First-principles data

At the LAK on r²SCAN geometries level, InN (space group P6_3mc) doped with 8.9×10²⁰ cm⁻³ of Se replacing 2.78% of the N atoms (neutral dopants in a periodic supercell, undoped r2SCAN lattice parameters, without SOC) (remark: not checked against measurements) shows a number of conduction electrons per impurity atom of 1.
At the TASK on r²SCAN geometries level, ZnO:V (P6₃mc) with [V] = 5.9×10²⁰ cm⁻³ (1.39% of Zn sites) (neutral dopants in a periodic supercell, undoped r2SCAN lattice parameters, without SOC) (remark: not checked against measurements; one dopant per cell can't show mixed charge states) shows a number of conduction electrons per impurity atom of 1.
At the TASK on r²SCAN geometries level, GaSb (F-43m) with Sn replacing 3.12% of the Ga atoms (5.5×10²⁰ cm⁻³) (periodic dopant array, charge state q = 0, cell fixed to the undoped r2SCAN+rVV10 lattice, no SOC) (remark: not checked against measurements) shows a number of conduction electrons per impurity atom of 1.
At the r2SCAN level, rutile GeO2 (P42/mnm) doped with Cl on 2.08% of the O sites (1.5×10²¹ cm⁻³) (neutral dopants in a periodic supercell, undoped r2SCAN lattice parameters, without SOC) (remark: not checked against measurements) shows a number of conduction electrons per impurity atom of 1.
At the r2SCAN level, wurtzite CdSe, space group P6₃mc (No. 186), doped with Ga at 2.78% of the Cd sites (4.9×10^20 cm^-3) (periodic dopant array, charge state q = 0, cell fixed to the undoped r2SCAN+rVV10 lattice, no SOC) (remark: not checked against measurements) shows a number of conduction electrons per impurity atom of 1.
At the HSE06 on r²SCAN geometries level, InSb (F-43m) with Sn replacing 6.25% of the In atoms (9.0×10²⁰ cm⁻³) (periodic dopant array, charge state q = 0, cell fixed to the undoped r2SCAN+rVV10 lattice, no SOC) (remark: not checked against measurements) shows a number of conduction electrons per impurity atom of 1 and a computed host bandgap before doping of 0.315 eV.
According to r2SCAN, SnO2 (P42/mnm) with As on 2.08% of the Sn sites (5.7×10²⁰ cm⁻³) (periodic array of neutral dopants, at the undoped r2SCAN lattice, no spin-orbit coupling) (remark: not checked against measurements) has a number of conduction electrons per impurity atom of 1.
According to LAK on r²SCAN geometries, GaSb (F-43m) with S replacing 1.56% of the Sb atoms (2.7×10²⁰ cm⁻³) (periodic dopant array, charge state q = 0, cell fixed to the undoped r2SCAN+rVV10 lattice, no SOC) (remark: not checked against measurements) has a number of conduction electrons per impurity atom of 1.
At the r2SCAN level, Se-substituted BAs (F-43m, As-site dopant fraction 6.25%, dopant concentration 2.3×10²¹ cm⁻³) (neutral dopants in a periodic supercell, undoped r2SCAN lattice parameters, without SOC) (remark: not checked against measurements) shows a number of conduction electrons per impurity atom of 1.